| formula | case | theory | saddle-point distance R(In···O) of the bond formed in the reaction [Å] | saddle-point distance R(H···O) of the bond formed in the reaction [Å] | saddle-point distance R(H···C) of the bond formed in the reaction [Å] | transition-state O-H bond length, shorter of the two bonds broken [Å] | interatomic O-H distance at the TS for the longer of two bonds that break [Å] | TS bond length of the scissile In-C bond [Å] |
|---|---|---|---|---|---|---|---|---|
| α-cristobalite SiO2(101) with 4.9 single silanols per nm² | reaction O-InMe2* + tBuOH → O-InMe(OtBu)* + CH4 (co-reactant's ligand exchange; following O-H* + InMe3 → O-InMe2* + CH4; the grafted In is bonded to one O and one OH of the surface), 1.63 nm² cell | r²SCAN+rVV10 | 2.27 | 1.76 | 1.34 | 0.99 | 1.33 | 2.36 |